Computed values

r2SCAN run on trigonal AlNiCo₈Nb₂ (P3m1), Fe dopant on a Co site (FeCo) (site 4 of 4), 1/24 substitution (remark: doubtful) finished: energy of substitution = -0.01 eV
HSE06 run on Ba2RuZnN (P4/mmm), C substituting for N, 1 in 6 finished: energy of substitution = 1.89 eV